Calculated properties

* clean Ru(0001), reaction RuCp2 → C10H9Ru* + H* (by C-H scission; RuCp2 = bis(cyclopentadienyl)ruthenium) at a full inhibitor layer of bis(dimethylamino)dimethylsilane (bound by SiMe2(NMe2)2 → SiC6H17N2* + ½ H2; 1.9 per nm²), less one molecule per cell,, surface cell area 1.57 nm², p = 10 Pa: transition-state theory on optB88-vdW//r²SCAN+rVV10 (remark: not checked against measurements; from a constrained structure, not a true saddle; the top may be a constrained point on the way into the layer; with estimated vibrations) Arrhenius E_a of the reaction from the adsorbed state at 250 °C 0.49 eV, log10 k_fwd (k_fwd in s⁻¹, adsorbed reactant) at 250 °C 7.5, log k_b (base 10, backward reaction, s⁻¹) at 250 °C 3.8, log10 of the reactive sticking probability at 250 °C 0.0
* Cu₂O(100) slab with 5.6 bridge-bonded OH per nm² (native Cu oxide model), reaction O-H* + MoCl5 → O-MoCl4* + HCl, surface cell area 1.43 nm², p = 10 Pa: transition-state theory on HSE06-D3(BJ)//r²SCAN+rVV10 (remark: r2SCAN+rVV10 missed its lab check on sticking probabilities; a lower path may exist; an electron probably moves on adsorption; includes a rearrangement of the surface; its electronic state is in doubt) Arrhenius E_a of the reaction from the adsorbed state at 250 °C 0.48 eV, log10 k_fwd (k_fwd in s⁻¹, adsorbed reactant) at 250 °C 8.9
* β-Si₃N₄(0001) with 6.0 OH/nm² and 6.0 NH/nm², reaction O-H* + Ru(dmpd)2 → O-Ru(dmpd)* + Hdmpd (Ru(dmpd)2 = bis(2,4-dimethylpentadienyl)ruthenium), surface cell area 1.50 nm², p = 10 Pa: transition-state theory on r²SCAN+rVV10 (remark: this method missed its lab check on sticking probabilities; a lower path may exist; the saddle may be that of another motion; the slab has a lower form) Arrhenius E_a of the reaction from the adsorbed state at 250 °C 1.04 eV, log10 of the pre-exponential factor for the reaction from the adsorbed state in s⁻¹ at 250 °C 12.9, log10 k_fwd (k_fwd in s⁻¹, adsorbed reactant) at 250 °C 2.9, log k_b (base 10, backward reaction, s⁻¹) at 250 °C 8.1, log10 of the reactive sticking probability at 250 °C -7.6
* a-SiO₂ (4.1 OH/nm²), reaction O-H* + Ru(tmm)(CO)3 → O-Ru(CO)3(tmm·H)* (Ru(tmm)(CO)3 = tricarbonyl(trimethylenemethane)ruthenium) at a full inhibitor layer of 2,2,6,6-tetramethyl-3,5-heptanedione (enol) (bound by Hthd + OH* → C11H19O2* + H2O; 1.4 per nm²), surface cell area 1.45 nm², p = 10 Pa: transition-state theory on r²SCAN+rVV10 (remark: not checked against measurements; an unconfirmed saddle; one patch of a glass that a learned potential made; the reference layer relaxed to a lower form; the slab has a lower form; with estimated vibrations) Arrhenius E_a of the reaction from the adsorbed state at 250 °C 1.97 eV, log10 of the pre-exponential factor for the reaction from the adsorbed state in s⁻¹ at 250 °C 11.9, log10 k_fwd (k_fwd in s⁻¹, adsorbed reactant) at 250 °C -7.0, log k_b (base 10, backward reaction, s⁻¹) at 250 °C 4.5, log10 of the forward rate per site in s⁻¹ at 250 °C, ignoring the reverse reaction -16.2
* a-TiO₂ (4.1 OH/nm²), reaction [C4H9O3P]H* + MoCl5 → [C4H9O3P]MoCl4* + HCl at a full inhibitor layer of butylphosphonic acid (bound by BuPO3H2 + OH* → PC4H10O3* + H2O; 3.4 per nm²), less one molecule per cell,, surface cell area 1.46 nm², p = 10 Pa: transition-state theory on r²SCAN+rVV10 (remark: not checked against measurements; from a constrained structure, not a true saddle; one patch of a glass that a learned potential made; the products lie above the transition state; the reference layer relaxed to a lower form; with estimated vibrations) Arrhenius E_a of the reaction from the adsorbed state at 400 °C 0.62 eV, log10 of the pre-exponential factor for the reaction from the adsorbed state in s⁻¹ at 400 °C 13.2, log10 k_fwd (k_fwd in s⁻¹, adsorbed reactant) at 400 °C 8.5, log10 of the reactive sticking probability at 400 °C -1.6
* a-HfO₂ (6.7 OH/nm²), reaction [C4H9S]* + HfCp2Me2 → Me* + [C4H9S]Hf(C5H5)2Me (HfCp2Me2 = bis(cyclopentadienyl)dimethylhafnium) at a full inhibitor layer of butanethiol (bound by BuSH + OH* → C4H9S* + H2O; 3.3 per nm²), surface cell area 1.19 nm², p = 10 Pa: transition-state theory on HSE06-D3(BJ)//r²SCAN+rVV10 (remark: not checked against measurements; an unconfirmed saddle; one patch of a glass that a learned potential made; with estimated vibrations) Arrhenius E_a of the reaction from the adsorbed state at 250 °C 1.25 eV, log10 k_fwd (k_fwd in s⁻¹, adsorbed reactant) at 250 °C -0.9, log k_b (base 10, backward reaction, s⁻¹) at 250 °C 10.6, log10 of the reactive sticking probability at 250 °C -12.5
* clean Pt(111), reaction Ru(dmbd)(CO)3 → C9H9O3Ru* + H* (by C-H scission; Ru(dmbd)(CO)3 = tricarbonyl(2,3-dimethylbutadiene)ruthenium), surface cell area 1.07 nm², p = 10 Pa: transition-state theory on rev-vdW-DF2//r²SCAN+rVV10 (remark: this method missed its lab check on sticking probabilities; its electronic state is in doubt; the adsorbed molecule has a nearly broken bond; with estimated vibrations) Arrhenius E_a of the reaction from the adsorbed state at 250 °C 0.51 eV, log10 k_fwd (k_fwd in s⁻¹, adsorbed reactant) at 250 °C 8.0
* clean W(110), reaction Ta(NtBu)(NMe2)3 → C10H26N4Ta* + H* (by C-H scission; Ta(NtBu)(NMe2)3 = (tert-butylimido)tris(dimethylamido)tantalum) at a full inhibitor layer of butanethiol (bound by BuSH → C4H9* + S* + ½ H2; 2.7 per nm²), less one molecule per cell,, surface cell area 1.48 nm², p = 10 Pa: transition-state theory on optB88-vdW//r²SCAN+rVV10 (remark: not checked against measurements; an unconfirmed saddle; the inhibitors move aside, over an unknown barrier; with estimated vibrations) Arrhenius E_a of the reaction from the adsorbed state at 250 °C 0.76 eV, log10 k_fwd (k_fwd in s⁻¹, adsorbed reactant) at 250 °C 5.9, log k_b (base 10, backward reaction, s⁻¹) at 250 °C -0.9, log10 of the reactive sticking probability at 250 °C -7.8
* clean Cu(111), reaction [CH3O3S]* + Ru(tmm)(CO)3 → [CH3O3S]Ru(tmm)(CO)2* + CO (Ru(tmm)(CO)3 = tricarbonyl(trimethylenemethane)ruthenium) at a full inhibitor layer of methanesulfonic acid (bound by MeSO3H → CH3SO3* + ½ H2; 5.4 per nm²), less one molecule per cell,, surface cell area 1.48 nm², p = 10 Pa: transition-state theory on optB88-vdW//r²SCAN+rVV10 (remark: not checked against measurements; the reference layer relaxed to a lower form; with estimated vibrations) Arrhenius E_a of the reaction from the adsorbed state at 250 °C 1.67 eV, log10 k_fwd (k_fwd in s⁻¹, adsorbed reactant) at 250 °C -3.0, log k_b (base 10, backward reaction, s⁻¹) at 250 °C 7.7, Arrhenius activation energy for desorption of the gaseous product at 250 °C 0.39 eV, 250 °C desorption rate constant of the gaseous product, as log10(k/s⁻¹) 10.3, log10 of the reactive sticking probability at 250 °C -14.4
* TiN(100) (clean surface), reaction [C4H9O3P]H* + Ru(EtCp)(dmpd) → [C4H9O3P]Ru(EtCp)* + Hdmpd (Ru(EtCp)(dmpd) = (2,4-dimethylpentadienyl)(ethylcyclopentadienyl)ruthenium) at a full inhibitor layer of butylphosphonic acid (bound by BuPO3H2 → PC4H10O3* + ½ H2; 5.6 per nm²), less one molecule per cell,, surface cell area 1.78 nm², p = 10 Pa: transition-state theory on optB88-vdW//r²SCAN+rVV10 (remark: not checked against measurements; from a constrained structure, not a true saddle; with estimated vibrations) Arrhenius E_a of the reaction from the adsorbed state at 250 °C 4.35 eV, log10 k_fwd (k_fwd in s⁻¹, adsorbed reactant) at 250 °C -28.4, log10 of the reactive sticking probability at 250 °C -39.4
* bare NiSi(010) slab cut from the Pnma cell with b as its shortest edge, reaction SiMe3(NMe2) → C5H14NSi* + H* (by C-H scission; SiMe3(NMe2) = (dimethylamino)trimethylsilane), surface cell area 1.13 nm², p = 10 Pa: transition-state theory on optB88-vdW//r²SCAN+rVV10 (remark: r2SCAN+rVV10 missed its lab check on sticking probabilities; the slab has a lower form; with estimated vibrations) Arrhenius E_a of the reaction from the adsorbed state at 250 °C 1.05 eV, log10 k_fwd (k_fwd in s⁻¹, adsorbed reactant) at 250 °C 2.1, log k_b (base 10, backward reaction, s⁻¹) at 250 °C 6.6, log10 of the reactive sticking probability at 250 °C -5.1
* clean Mo(110), reaction Mo(NtBu)2(NMe2)2 → Mo(NtBu)2(NMe2)* + NMe2* (Mo(NtBu)2(NMe2)2 = bis(tert-butylimido)bis(dimethylamido)molybdenum) at a full inhibitor layer of 3-hexyne (bound by hexyne → C6H9* + ½ H2; 3.3 per nm²), less one molecule per cell,, surface cell area 1.54 nm², p = 10 Pa: transition-state theory on rev-vdW-DF2//r²SCAN+rVV10 (remark: not checked against measurements; from a constrained structure, not a true saddle; with estimated vibrations) Arrhenius E_a of the reaction from the adsorbed state at 250 °C 2.87 eV, log10 k_fwd (k_fwd in s⁻¹, adsorbed reactant) at 250 °C -19.1, log10 of the reactive sticking probability at 250 °C -32.4
* amorphous WO₃ surface bearing 4.1 OH groups per square nanometer, a model of the native oxide on W metal, reaction EtOH → OEt* + H* (by O-H scission; EtOH = ethanol), surface cell area 1.46 nm², p = 10 Pa: transition-state theory on rev-vdW-DF2//r²SCAN+rVV10 (remark: this method missed its lab check on sticking probabilities; one patch of a glass that a learned potential made; with estimated vibrations) Arrhenius E_a of the reaction from the adsorbed state at 250 °C 0.99 eV, log10 k_fwd (k_fwd in s⁻¹, adsorbed reactant) at 250 °C 4.0, log k_b (base 10, backward reaction, s⁻¹) at 250 °C 5.7, log10 of the forward rate per site in s⁻¹ at 250 °C, ignoring the reverse reaction -1.9
* amorphous InGaZnO4 with 6.9 OH per nm², reaction [C4H9S]* + Hf(NMe2)4 → NMe2* + [C4H9S]Hf(NMe2)3 (Hf(NMe2)4 = tetrakis(dimethylamido)hafnium) at a full inhibitor layer of butanethiol (bound by BuSH + OH* → C4H9S* + H2O; 5.2 per nm²), 1.16 nm² cell, gas at 10 Pa: transition-state theory on r²SCAN+rVV10 (remark: not checked against measurements; a higher saddle may lie on the way; from a constrained structure, not a true saddle; one patch of a glass that a learned potential made; the slab has a lower form; with estimated vibrations) Arrhenius E_a of the reaction from the adsorbed state at 250 °C 2.26 eV, log10 of the pre-exponential factor for the reaction from the adsorbed state in s⁻¹ at 250 °C 9.6, log10 k_fwd (k_fwd in s⁻¹, adsorbed reactant) at 250 °C -12.2, log k_b (base 10, backward reaction, s⁻¹) at 250 °C 0.1, log10 of the reactive sticking probability at 250 °C -25.5
* amorphous Al2O3 with 7.2 OH per nm², reaction OH* + phenol → OPh* + H2O, 1.11 nm² cell, gas at 10 Pa: transition-state theory on ωB97M-V//r²SCAN+rVV10 (remark: r2SCAN+rVV10 missed its lab check on sticking probabilities; includes a surface proton's move; one patch of a glass that a learned potential made; the slab has a lower form) Arrhenius E_a of the reaction from the adsorbed state at 250 °C 0.79 eV, log10 k_fwd (k_fwd in s⁻¹, adsorbed reactant) at 250 °C 5.0
* amorphous Si₂N₂O functionalized with NH₂ at 1.7/nm², OH at 3.4/nm² and NH at 3.4/nm², reaction O-H* + HfCl4 → O-HfCl3* + HCl, surface cell area 1.18 nm², p = 10 Pa: transition-state theory on r²SCAN+rVV10 (remark: this method missed its lab check on sticking probabilities; includes a surface proton's move; its edge-sharing tetrahedra may be unusually reactive; one patch of a glass that a learned potential made; the saddle may be that of another motion; the slab has a lower form) Arrhenius E_a of the reaction from the adsorbed state at 250 °C 0.94 eV, log10 of the pre-exponential factor for the reaction from the adsorbed state in s⁻¹ at 250 °C 12.5, log10 k_fwd (k_fwd in s⁻¹, adsorbed reactant) at 250 °C 3.4